{"formula": "monoclinic ordered MgSiSb0.5P1.5", "sg": "C2", "xc": "r²SCAN", "density [g/cm³]": 2.90, "decomposition energy (negative if stable) [meV/atom]": 66, "cohesive energy [eV atom⁻¹]": 3.57}
{"formula": "orthorhombic Mn2BaO3", "sg": "Immm", "xc": "r²SCAN", "density [g/cm³]": 5.85, "decomposition energy (negative if stable) [meV/atom]": 15, "cohesive energy [eV atom⁻¹]": 5.07}
{"formula": "YSc2S3", "sg": "P-3m1", "xc": "r²SCAN", "density [g/cm³]": 4.04, "decomposition energy (negative if stable) [meV/atom]": 22, "electronic density of states at the Fermi level N(EF) [per eV per atom]": 0.49}
{"formula": "trigonal YSrNaH6", "sg": "P3", "xc": "r²SCAN", "density [g/cm³]": 3.03, "decomposition energy (negative if stable) [meV/atom]": -1, "cohesive energy [eV atom⁻¹]": 2.94}
{"formula": "HfW7", "sg": "Im-3m", "xc": "r²SCAN", "density [g/cm³]": 18.64, "decomposition energy (negative if stable) [meV/atom]": 80, "cohesive energy [eV atom⁻¹]": 7.75, "electronic density of states at the Fermi level N(EF) [per eV per atom]": 0.33}
{"formula": "tetragonal AlCd2AgS4", "sg": "I-42m", "xc": "r2SCAN+rVV10", "density [g/cm³]": 4.41, "decomposition energy (negative if stable) [meV/atom]": 0, "cohesive energy [eV atom⁻¹]": 3.58}
{"formula": "rhombohedral TaTiC2", "sg": "R-3m", "xc": "r²SCAN", "density [g/cm³]": 9.86, "decomposition energy (negative if stable) [meV/atom]": 12, "cohesive energy [eV atom⁻¹]": 7.84, "electronic density of states at the Fermi level N(EF) [per eV per atom]": 0.28}
{"formula": "tetragonal Fe5Mn", "sg": "P4/mmm", "xc": "r²SCAN", "density [g/cm³]": 7.72, "decomposition energy (negative if stable) [meV/atom]": 56, "cohesive energy [eV atom⁻¹]": 4.37, "electronic density of states at the Fermi level N(EF) [per eV per atom]": 0.80}